Simulation summary

| formula | case | theory | remark | average interatomic distance in the bonds that stretch [angstrom] |
|---|---|---|---|---|
| H-passivated Si(100)-2×1 surface made up of H–Si–Si–H dimers | band of the O-C stretch of CH3 bonded to O (the lower in wavenumber of 2 such; one mode per cell) at the reacting site after the step Si-H* + Hf(OMe)4 → Si-Hf(OMe)3* + MeOH, 1.2 nm² cell | PBEsol | the product may have lower forms | 1.395 |
| a-SiO2 surface at a coverage of 4.1 OH/nm² | band of the antisymmetric Si-Cl stretch of Cl bonded to Si (one mode per cell) at the reacting site before the step O-H* + O-Si(nPr)Cl2* → (O)2Si(nPr)Cl* + HCl (earlier: Si(nPr)Cl3 binds at O-H and loses Cl as HCl), 1.5 nm² cell | rev-vdW-DF2 | one small patch, and a learned potential made the glass | 2.065 |
| Ru(0001) covered by a quarter monolayer of hcp-hollow O in a (2×2) structure | band of the C-H stretch of CH2 bonded to C and two Ru (the lower in wavenumber of 2 such; one mode per cell) at the reacting site after the step ZnEt2 → ZnEt* + Et*, 1.0 nm² cell | PBEsol | the product may have lower forms | 1.140 |
| surface-hydroxylated α-Al2O3(0001) with bridge-bonded OH at an areal density of 15.3 nm⁻² | band of the Si-O stretch of O bonded to two Al and Si (mixed with the bend of OH bonded to two Al; skeletal bend at Si bonded to three C and O; one mode per cell) at the reacting site before the step O-SiMe3* + AlMe3 → O-AlMe2* + SiMe4 (earlier: SiMe3(NMe2) binds at O-H and loses NMe2 as HNMe2), 1.4 nm² cell | PBEsol | - | 1.662 |